According to r2SCAN meta-GGA, Ti16Ga7C8Br [P-6m2] has a volume per atom of 13.7 Å³ per atom.
According to r2SCAN meta-GGA, Co2 Sn5 [C2/c] has a rigidity modulus of 32 GPa and a modulus of elasticity in tension of 85 GPa.
According to r2SCAN meta-GGA, Cr7 Fe1 N8 [P2/m] has a density ρ of 6.18 g/cm³, a decomposition energy ΔEd (compound minus competing phases) of 25 meV per atom and a cohesive energy of 4.96 eV per atom.
At the r2SCAN meta-GGA level, Ac3Cu4Ge4 [Immm] shows a rigidity modulus of 49 GPa and a modulus of elasticity in tension of 123 GPa.